Formula & Symmetry & Case & Theory & Remark & Result \\
\hline
cubic Fe$_{3}$As & Pm-3n & neutral iron-site vacancy (V$_{\mathrm{Fe}}$), 32-atom cell & PBEsol+DMFT & - & largest long-lived d-shell local moment in the paramagnetic state 2.059 μB; largest unscreened (instantaneous) d-shell local moment 2.473 μB \\
monoclinic AgTl$_{2}$CrCl$_{6}$ & C2/m & neutral native chromium interstitial (Cr$_{\mathrm{i}}$), 30-atom cell & PBEsol+DMFT & - & largest long-lived d-shell local moment in the paramagnetic state 3.932 μB; largest unscreened (instantaneous) d-shell local moment 4.002 μB \\
FeCo4 & - & (0001) film, about 8 Å thick ({111} on the underlying cubic axes) & PBEsol+DMFT & - & largest long-lived d-shell local moment in the paramagnetic state 2.173 μB; largest unscreened (instantaneous) d-shell local moment 2.551 μB \\
rhombohedral Co$_{3}$GaAl$_{3}$ & R-3m & - & PBEsol+DMFT & - & largest long-lived d-shell local moment in the paramagnetic state 0.230 μB; largest unscreened (instantaneous) d-shell local moment 1.325 μB; effective mass enhancement 1.506 \\
C38-type MnAlGe & - & iron dopant on an aluminum site (Fe$_{\mathrm{Al}}$), 1 in 8 & PBEsol+DMFT & - & largest long-lived d-shell local moment in the paramagnetic state 2.178 μB; largest unscreened (instantaneous) d-shell local moment 2.723 μB \\
monoclinic In$_{2}$MnZr$_{2}$S$_{6}$ & C2/m & neutral copper at an interstitial site (Cu$_{\mathrm{i}}$), 33-atom cell & PBEsol+DMFT & not the ground state & largest long-lived d-shell local moment in the paramagnetic state 4.724 μB; largest unscreened (instantaneous) d-shell local moment 4.754 μB \\
MnTeMoO6 & P21212 & sheet, 1 layer & PBEsol+DMFT & not the ground state & largest long-lived d-shell local moment in the paramagnetic state 4.840 μB; largest unscreened (instantaneous) d-shell local moment 4.856 μB \\
Co5Ni & P-62m & neutral Ni vacancy, 36-atom cell & PBEsol+DMFT & - & largest long-lived d-shell local moment in the paramagnetic state 0.814 μB; largest unscreened (instantaneous) d-shell local moment 1.631 μB \\